Within DFT (PBEsol), V$_{As}$ (q = 0) in ordered Ga$_{0.75}$Al$_{0.25}$P$_{0.75}$As$_{0.25}$ in R3m (32-atom cell) is found to have a mean outward shift of the defect site's first shell of neighbours of -0.186 Å and a largest shift of a host atom of 0.193 Å.
Within DFT (PBEsol), Sn$_{Si}$ (q = 0) in ordered Sn$_{0.5}$Si$_{0.5}$O$_{2}$ in Cmmm (under +0.8% of biaxial strain in the (001) plane ({001} on the underlying tetragonal axes), 24-atom cell) is found to have a mean outward shift of the defect site's first shell of neighbours of 0.183 Å and a largest shift of a host atom of 0.216 Å.
Within DFT (r2SCAN), V$_{Mg}$ (q = 0) (site 2 of 7) in LiMg$_{14}$Zr in Amm2 (32-atom cell) is found to have a mean outward shift of the defect site's first shell of neighbours of -0.024 Å and a largest shift of a host atom of 0.064 Å.
V$_{La}$ (q = 0) in LaTh$_{3}$Zn$_{2}$ in Fmm2 (24-atom cell) was studied in DFT (r2SCAN), where its mean outward shift of the defect site's first shell of neighbours equals -0.036 Å and its largest shift of a host atom equals 0.254 Å.